Calculated properties

At the optB88-vdW//rev-vdW-DF2 level, bond cleavage in SiH4* to yield SiH3* and H* on Mo(321) with an acetylacetonate adlayer of 1.8 ligands nm⁻² (1.67 nm² cell, acac: acetylacetonate) (remark: the same calculation in rev-vdW-DF2 missed its lab check on clean surfaces' barriers; the layer has a lower arrangement that the search missed; the clean surface's value is doubtful; the clean surface's cell may differ in width) shows a transition-state destabilisation relative to the clean surface, both energies referenced to the gas (positive = less stable) of 0.52 eV.
According to rev-vdW-DF2, the reaction Ru(CH2CHCH2)2(cod)* → Ru(CH2CHCH2)2* + cod* on Ru(0001) precovered with 7.5 NH per nm² (1.59 nm² cell, cod: 1,5-cyclooctadiene) (remark: this method missed its lab check on clean surfaces' barriers; the layer has a lower arrangement that the search missed; it binds differently on the clean surface; the clean surface's value is doubtful) has a transition-state destabilisation relative to the clean surface, both energies referenced to the gas (positive = less stable) of 1.46 eV.
According to r2SCAN+rVV10//rev-vdW-DF2, the surface reaction SiH2Cl2* → SiH2Cl* + Cl* over CoSi(100) (Co/Si termination) at a Me-amd coverage of 3.2 per nm² (1.56 nm² cell, Me-amd: N,N'-dimethylacetamidinate) (remark: the same calculation in rev-vdW-DF2 missed its lab check on clean surfaces' barriers; the layer has a lower arrangement that the search missed; the slab's lower magnetic state isn't used; it binds differently on the clean surface; the clean surface's cell may differ in width) has a transition-state destabilisation relative to the clean surface, both energies referenced to the gas (positive = less stable) of 1.15 eV.
According to rev-vdW-DF2, the reaction Rh(EtCp)(CO)2* + O* → Rh(EtCp)(CO)* + CO2* on Rh(111) precovered with 7.6 O per nm² (1.57 nm² cell) (remark: this method missed its lab check on clean surfaces' barriers; the layer has a lower arrangement that the search missed; the layer rearranges into a higher form than its reference, and a lower one may exist; the search may have missed a lower arrangement of the layer; the clean surface's cell may differ in width) has a transition-state destabilisation relative to the clean surface, both energies referenced to the gas (positive = less stable) of 1.43 eV.
According to rev-vdW-DF2, Ir(CH2CHCH2)3* → Ir(CH2CHCH2)2(CH2CCH2)* + H* on Ir(111) precovered with 7.4 O/nm² (slab cell with a surface area of 1.61 nm²) (remark: this method missed its lab check on clean surfaces' barriers; the barrier may be far too high, as the path may not begin at the reactant's lowest pose; it binds differently on the clean surface) has a transition-state destabilisation relative to the clean surface, both energies referenced to the gas (positive = less stable) of 0.48 eV.